{"compound": "baddeleyite-type HfO2", "system": "Sr substituting for Hf complexed with an O vacancy, charge -1, spin 1/2, on the O site with 3 Hf at a mean 2.08 Å, about C1 symmetry, nucleus: Hf with 6 O at 2.05 to 2.18 Å, with the most spin", "method": "PBEsol on HSE06 geometries", "local spin population from Voronoi analysis [electrons]": 0.267}